Simulation summary

SrCdGe in P6_3/mmc, No. 194, nonmagnetic calculation / r2SCAN / modulus of elasticity in shear: 34 GPa / Young's modulus E: 81 GPa
ZrNiAl-type GdPdAl / r2SCAN / modulus of elasticity in shear: 35 GPa / Young's modulus E: 94 GPa